Calculated properties

FE BaTiO3 (tetragonal, P4mm, (001) orientation) contacted on both sides by TiN(001) electrodes shorted together, 17 cation planes thick, ending in BaO, rock-salt TiN strained to fit the film, abrupt single-domain model
functional: PBEsol with a finer k-mesh on r2SCAN+rVV10 geometries
remark: the same calculation in HSE06 missed its lab check; the electrode is strained by up to 6.1%; carriers spilled into the film in r2SCAN+rVV10, so barriers and fields reflect a pinned band edge, not the interface
conduction-band offset from the electrode Fermi level (P away from the interface): -0.49 eV
Φn (P pointing toward the interface): 0.07 eV
hole barrier Φh at the interface with negative bound polarization charge: 2.32 eV
φBp at the interface where P points from the film into the electrode: 1.76 eV

FE BaTiO3 (tetragonal, P4mm, (001) orientation) contacted on both sides by VN(001) electrodes shorted together, 17 cation planes thick, ending in BaO, rock-salt VN strained to fit the film, abrupt single-domain model
functional: r2SCAN+rVV10
remark: the same calculation in HSE06 missed its lab check; carriers spilled into the film in r2SCAN+rVV10, so barriers and fields reflect a pinned band edge, not the interface
conduction-band offset from the electrode Fermi level (P away from the interface): -0.42 eV
Φn (P pointing toward the interface): 0.05 eV
hole barrier Φh at the interface with negative bound polarization charge: 2.65 eV
φBp at the interface where P points from the film into the electrode: 2.18 eV

a shorted capacitor of tetragonal (P4mm) BaTiO3 (001) between Pt(001) electrodes, 17 cation planes thick, ending in BaO, at -2% biaxial strain, fcc Pt strained to fit the film, abrupt single-domain model
functional: LDA on r2SCAN+rVV10 geometries
remark: the same calculation in HSE06 missed its lab check; a band edge may be pinned at the Fermi level
conduction-band offset from the electrode Fermi level (P away from the interface): 0.24 eV
Φn (P pointing toward the interface): 0.63 eV
hole barrier Φh at the interface with negative bound polarization charge: 1.58 eV
φBp at the interface where P points from the film into the electrode: 1.19 eV

ferroelectric Pca2_1 Hf0.5Zr0.5O2(111) film sandwiched between Ru(0001) electrodes under short-circuit conditions, 10-cation-layer ordered-alloy film, hcp Ru coherently strained to it, single domain, atomically abrupt interfaces, cubic fluorite as the polarization reference
functional: TASK on r2SCAN+rVV10 geometries
remark: the same calculation in HSE06 missed its lab check
conduction-band offset from the electrode Fermi level (P away from the interface): 2.19 eV
Φn (P pointing toward the interface): 2.44 eV
hole barrier Φh at the interface with negative bound polarization charge: 3.13 eV
φBp at the interface where P points from the film into the electrode: 2.88 eV

tetragonal PbZr0.5Ti0.5O3(001) film (space group P4mm) between two short-circuited SrO-terminated SrMoO3(001) electrodes, 17 cation planes thick, ending in (Zr,Ti)O2, ordered alloy, cubic perovskite SrMoO3 strained to fit the film, abrupt single-domain model
functional: spin-polarized r2SCAN+rVV10 on geometries relaxed without spin
remark: the same calculation in HSE06 missed its lab check; carriers spilled into the film in r2SCAN+rVV10, so barriers and fields reflect a pinned band edge, not the interface
conduction-band offset from the electrode Fermi level (P away from the interface): 1.31 eV
Φn (P pointing toward the interface): -0.49 eV
hole barrier Φh at the interface with negative bound polarization charge: 1.53 eV
φBp at the interface where P points from the film into the electrode: 3.33 eV

a shorted capacitor of wurtzite Al0.67Sc0.33N (0001) between Ti-ended TiN(111) electrodes, 8 cation planes thick, ordered alloy with zigzag chains of the rarer cation, rock-salt TiN strained to fit the film, abrupt single-domain model, with 1/3 N removed for each outermost cation at its top interface, polarized toward the top interface
functional: PBEsol with a finer k-mesh on r2SCAN+rVV10 geometries
remark: the same calculation in HSE06 missed its lab check; the electrode is strained by up to 5.6%
conduction-band offset from the electrode Fermi level (P away from the interface): 0.45 eV
Φn (P pointing toward the interface): 0.40 eV
hole barrier Φh at the interface with negative bound polarization charge: 2.35 eV
φBp at the interface where P points from the film into the electrode: 2.39 eV

wurtzite Al0.67Sc0.33N(0001) capacitor with short-circuited Pt(111) electrodes, 8 cation planes thick, ordered alloy with zigzag chains of the rarer cation, fcc Pt strained to fit the film, abrupt single-domain model, with 1/3 N removed and 1/3 O added for each outermost cation at its top interface, polarized toward the top interface
functional: spin-polarized r2SCAN+rVV10 on geometries relaxed without spin
remark: the same calculation in HSE06 missed its lab check
conduction-band offset from the electrode Fermi level (P away from the interface): 1.80 eV
Φn (P pointing toward the interface): 1.46 eV
hole barrier Φh at the interface with negative bound polarization charge: 1.42 eV
φBp at the interface where P points from the film into the electrode: 1.76 eV

ferroelectric Pca2_1 Hf0.5Zr0.5O2(001) film sandwiched between W(111) electrodes under short-circuit conditions, 8 cation layers thick, ordered alloy, bcc W strained to match the film, abrupt interfaces, single domain, polarization referenced to cubic fluorite
functional: TASK on r2SCAN+rVV10 geometries
remark: the same calculation in HSE06 missed its lab check; the electrode is strained by up to 6.7%
conduction-band offset from the electrode Fermi level (P away from the interface): 1.84 eV
Φn (P pointing toward the interface): 2.55 eV
hole barrier Φh at the interface with negative bound polarization charge: 3.52 eV
φBp at the interface where P points from the film into the electrode: 2.81 eV

(0001)-oriented wurtzite-type Al0.86Sc0.14N between Ru(0001) electrodes at zero bias, 8 cation layers thick, ordered alloy with zigzag minority-cation chains, hcp Ru strained to match the film, single domain, abrupt interfaces
functional: PBEsol with a finer k-mesh on r2SCAN+rVV10 geometries
remark: the same calculation in HSE06 missed its lab check
conduction-band offset from the electrode Fermi level (P away from the interface): 1.60 eV
Φn (P pointing toward the interface): 1.92 eV
hole barrier Φh at the interface with negative bound polarization charge: 1.78 eV
φBp at the interface where P points from the film into the electrode: 1.47 eV

a shorted capacitor of polar (Pca21) Hf0.5Zr0.5O2 (001) between Cu(110) electrodes, 8 cation planes thick, ordered alloy, fcc Cu strained to fit the film, abrupt single-domain model, polarization counted from cubic fluorite
functional: PBEsol on r2SCAN+rVV10 geometries
remark: the same calculation in HSE06 missed its lab check
conduction-band offset from the electrode Fermi level (P away from the interface): 1.68 eV
Φn (P pointing toward the interface): 1.78 eV
hole barrier Φh at the interface with negative bound polarization charge: 2.35 eV
φBp at the interface where P points from the film into the electrode: 2.26 eV

tetragonal BaTiO3(001) film (space group P4mm) between two short-circuited RuO2-terminated SrRuO3(001) electrodes, 9 cation planes thick, ending in BaO, cubic perovskite SrRuO3 strained to fit the film, abrupt single-domain model, polarity named as it started
functional: TASK on r2SCAN+rVV10 geometries
remark: the same calculation in HSE06 missed its lab check; the film is so thin that its interfaces distort its middle; the film lost most of its polarization as it relaxed
conduction-band offset from the electrode Fermi level (P away from the interface): 0.89 eV
Φn (P pointing toward the interface): 0.82 eV
hole barrier Φh at the interface with negative bound polarization charge: 1.68 eV
φBp at the interface where P points from the film into the electrode: 1.75 eV

tetragonal KNbO3(001) film (space group P4mm) between two short-circuited RuO2-terminated SrRuO3(001) electrodes, ferroelectric thickness 17 cation layers, KO terminal planes, cubic perovskite SrRuO3 contacts strained to match the film, ideally abrupt interfaces, one domain
functional: r2SCAN+rVV10
remark: the same calculation in HSE06 missed its lab check; sensitive to spin
conduction-band offset from the electrode Fermi level (P away from the interface): 1.20 eV
Φn (P pointing toward the interface): 0.34 eV
hole barrier Φh at the interface with negative bound polarization charge: 0.77 eV
φBp at the interface where P points from the film into the electrode: 1.64 eV

RuAl(001)/BaTiO3(001)/RuAl(001) capacitor (P4mm film, Ru-terminated electrodes) under short-circuit boundary conditions, 17 cation planes with TiO2 outermost, RuAl (structure type CsCl) strained to the film's in-plane cell, sharp-interface monodomain model
functional: TASK on r2SCAN+rVV10 geometries
remark: the same calculation in HSE06 missed its lab check; the electrode is strained by up to 5.9%; carriers spilled into the film in r2SCAN+rVV10, so barriers and fields reflect a pinned band edge, not the interface
conduction-band offset from the electrode Fermi level (P away from the interface): 0.75 eV
Φn (P pointing toward the interface): -0.01 eV
hole barrier Φh at the interface with negative bound polarization charge: 1.86 eV
φBp at the interface where P points from the film into the electrode: 2.62 eV

metal-ferroelectric-metal stack of (001)-oriented P4mm KNbO3 and Pt(001) electrodes at zero bias, 17 cation planes thick, ending in KO, fcc Pt strained to fit the film, abrupt single-domain model
functional: RPBE on r2SCAN+rVV10 geometries
remark: the same calculation in HSE06 missed its lab check; a band edge may be pinned at the Fermi level
conduction-band offset from the electrode Fermi level (P away from the interface): 1.05 eV
Φn (P pointing toward the interface): 0.27 eV
hole barrier Φh at the interface with negative bound polarization charge: 0.59 eV
φBp at the interface where P points from the film into the electrode: 1.37 eV

a shorted capacitor of tetragonal (P4mm) KNbO3 (001) between TiC(001) electrodes, 17 cation planes thick, ending in NbO2, rock-salt TiC strained to fit the film, abrupt single-domain model
functional: PBEsol on r2SCAN+rVV10 geometries
remark: the same calculation in HSE06 missed its lab check; the electrode is strained by up to 8.1%; sensitive to the k-mesh; carriers spilled into the film in r2SCAN+rVV10, so barriers and fields reflect a pinned band edge, not the interface
conduction-band offset from the electrode Fermi level (P away from the interface): -0.15 eV
Φn (P pointing toward the interface): -0.46 eV
hole barrier Φh at the interface with negative bound polarization charge: 1.70 eV
φBp at the interface where P points from the film into the electrode: 2.00 eV

shorted MIM capacitor with a wurtzite AlN(0001) layer and SrVO3(001) electrodes (VO2 termination), 8-cation-plane slab, perovskite SrVO3 (cubic phase) strained in plane to fit the ferroelectric, abrupt interfaces, no domain walls
functional: HSE06 band edges on the r2SCAN+rVV10 line-up
remark: this method missed its lab check; an electrode reconstructed; sensitive to spin
conduction-band offset from the electrode Fermi level (P away from the interface): 3.54 eV
Φn (P pointing toward the interface): 1.92 eV
hole barrier Φh at the interface with negative bound polarization charge: 2.09 eV
φBp at the interface where P points from the film into the electrode: 3.71 eV

slab of Pca2_1 Hf0.5Zr0.5O2(111) in contact on both sides with the (111) surface of short-circuited silver electrodes, 6-cation-plane slab with ordered cations, fcc Ag epitaxially strained to the slab, atomically abrupt contacts, no domain walls, zero of polarization at cubic fluorite
functional: HSE06 band edges on the r2SCAN+rVV10 line-up
remark: this method missed its lab check; the electrode is strained by up to 6.6%; an electrode reconstructed
conduction-band offset from the electrode Fermi level (P away from the interface): 2.07 eV
Φn (P pointing toward the interface): 1.39 eV
hole barrier Φh at the interface with negative bound polarization charge: 3.67 eV
φBp at the interface where P points from the film into the electrode: 4.35 eV

RuAl(001)/PbTiO3(001)/RuAl(001) capacitor (P4mm film, Ru-terminated electrodes) under short-circuit boundary conditions, 17 cation planes with TiO2 outermost, RuAl (structure type CsCl) strained to the film's in-plane cell, sharp-interface monodomain model
functional: r2SCAN+rVV10
remark: the same calculation in HSE06 missed its lab check; the electrode is strained by up to 8.0%; carriers spilled into the film in r2SCAN+rVV10, so barriers and fields reflect a pinned band edge, not the interface
conduction-band offset from the electrode Fermi level (P away from the interface): 0.66 eV
Φn (P pointing toward the interface): -0.30 eV
hole barrier Φh at the interface with negative bound polarization charge: 1.35 eV
φBp at the interface where P points from the film into the electrode: 2.30 eV

metal-ferroelectric-metal stack of (001)-oriented P4mm PbTiO3 and Pt(001) electrodes at zero bias, 16 cation planes thick, ending in TiO2 below and PbO above, fcc Pt strained to fit the film, abrupt single-domain model, polarized away from the top interface
functional: r2SCAN+rVV10
remark: the same calculation in HSE06 missed its lab check; a band edge is near the Fermi level in r2SCAN+rVV10, so carriers may spill into the film
conduction-band offset from the electrode Fermi level (P away from the interface): 1.19 eV
Φn (P pointing toward the interface): 0.09 eV
hole barrier Φh at the interface with negative bound polarization charge: 0.81 eV
φBp at the interface where P points from the film into the electrode: 1.90 eV

shorted capacitor of wurtzite Al0.67Sc0.33N (0001) on Ti-ended TiN(111) and under Ru(0001), 8 cation planes thick, ordered alloy with zigzag chains of the rarer cation, rock-salt TiN and hcp Ru strained to fit the film, abrupt single-domain model, polarized away from the top interface
functional: PBEsol on r2SCAN+rVV10 geometries
remark: the same calculation in HSE06 missed its lab check; the bottom electrode is strained by up to 5.6%
conduction-band offset from the electrode Fermi level (P away from the interface): 1.32 eV
Φn (P pointing toward the interface): 1.42 eV
hole barrier Φh at the interface with negative bound polarization charge: 1.52 eV
φBp at the interface where P points from the film into the electrode: 1.42 eV

ferroelectric Pca2_1 HfO2(001) film sandwiched between Ti(0001) electrodes under short-circuit conditions, single-domain film of 8 cation planes, atomically sharp contacts to hcp titanium strained to match it, polarization with respect to the cubic fluorite phase
functional: TASK on r2SCAN+rVV10 geometries
remark: the same calculation in HSE06 missed its lab check
conduction-band offset from the electrode Fermi level (P away from the interface): 1.48 eV
Φn (P pointing toward the interface): 0.97 eV
hole barrier Φh at the interface with negative bound polarization charge: 4.34 eV
φBp at the interface where P points from the film into the electrode: 4.85 eV

CoSi2(110)/wz-AlN(0001)/CoSi2(110) stack in short circuit, 8 cation layers thick, fluorite-structure CoSi2 strained to match the film, single domain with abrupt interfaces
functional: HSE06 band edges on the r2SCAN+rVV10 line-up
remark: this method missed its lab check
conduction-band offset from the electrode Fermi level (P away from the interface): 1.82 eV
Φn (P pointing toward the interface): 2.97 eV
hole barrier Φh at the interface with negative bound polarization charge: 3.88 eV
φBp at the interface where P points from the film into the electrode: 2.73 eV

IrAl(110)/wz-AlN(0001)/IrAl(110) stack in short circuit, 8 cation layers thick, CsCl-type IrAl strained to match the film, abrupt interfaces, single domain
functional: r2SCAN+rVV10
remark: the same calculation in HSE06 missed its lab check; the electrode is strained by up to 5.8%; sensitive to the k-mesh
conduction-band offset from the electrode Fermi level (P away from the interface): 3.07 eV
Φn (P pointing toward the interface): 3.11 eV
hole barrier Φh at the interface with negative bound polarization charge: 1.86 eV
φBp at the interface where P points from the film into the electrode: 1.82 eV

metal-ferroelectric-metal stack of (001)-oriented P4mm BaTiO3 and Al(001) electrodes at zero bias, 17 cation planes thick, ending in TiO2, fcc Al strained to fit the film, abrupt single-domain model
functional: PBEsol with a finer k-mesh on r2SCAN+rVV10 geometries
remark: the same calculation in HSE06 missed its lab check; carriers spilled into the film in r2SCAN+rVV10, so barriers and fields reflect a pinned band edge, not the interface
conduction-band offset from the electrode Fermi level (P away from the interface): -0.18 eV
Φn (P pointing toward the interface): -0.20 eV
hole barrier Φh at the interface with negative bound polarization charge: 1.99 eV
φBp at the interface where P points from the film into the electrode: 2.01 eV